DFT results

When Li incorporated on the Hf sublattice in monoclinic HfO2 is calculated with DFT-r2SCAN (remark: this charge state isn't settled), the Bader charge of the Li atom in charge state +1 is 0.90 e, the Bader charge of the Li atom in charge state -1 is 0.91 e and the Bader charge of the Li atom in charge state -3 is 0.91 e.